When a neutral vacancy on the Zn sublattice (site 5 of 6) in Cd1 Te7 Zn6 [R3m] (42-atom host supercell) is calculated with HSE06 (remark: doubtful: the run may have ended in a false, metastable or unconverged electronic or spin state), the theoretical maximum gap around the Fermi energy is 1.784 eV and the theoretical energy gap between occupied and unoccupied states is 0.000 eV. We ran r2SCAN on neutral antisite In on the Sc sublattice (12-fold site) in Al2 In1 Sc5 [I4/mcm] (32-atom host supercell) and found that its average nearest-neighbor outward relaxation at the defect site is 0.005 angstrom and its largest displacement of a host atom is 0.126 angstrom. When a (0001) film of Ca (about 13 Å thick) is calculated with HSE06, the theoretical E_gap is 0.00 eV. We ran HSE06 on a (0 1 0)-oriented surface of Al4 Cu1 Pd1 Y2 [Amm2] (4.2 Å slab) and found that its electron work function is 3.72 eV.